DFT results

the Sr₃Zr₂O₇ member of the Ruddlesden-Popper homologous series (fully optimized at 0 GPa) was studied in GGA-PBEsol (remark: not checked against measurements), where its energy relative to 2 perovskite SrZrO3 + 1 rock-salt SrO equals 70.6 meV per formula unit.